Computed values

Within GGA-PBEsol, FeCoPtAu5 [Pmm2, #25] is found to have a D_calc of 17.42 g/cm³, an average nearest-neighbor distance of 2.689 Å, a cell parameter a of 3.865 Å, a length of lattice vector b of 4.040 Å, a c-axis length of 7.903 Å and a mean bond length between the Au site and its 12 nearest neighbours of 2.807 Å.
Mo3Co2NiSi3 [P3m1, #156] (under uniaxial strain of -2% in the [1-100] direction) was studied in PET-OMat-S (machine-learned potential), where its energy difference ΔE with respect to the unstrained lattice equals 1.534 meV atom⁻¹ and its uniaxial stress (tension positive) equals -1.758 GPa.
HfZrB [P2/m, #10] was studied in vdW-DF3-opt1 (remark: doubtful: it includes the strain energy of another functional's geometry), where its formation energy per atom equals -0.50 eV atom⁻¹.
Within vdW-DF-C09, IrPt4Ni3Si4 [Pm, #6] is found to have a DOS within ~0.4 eV of E_F of 0.256 states/eV per atom.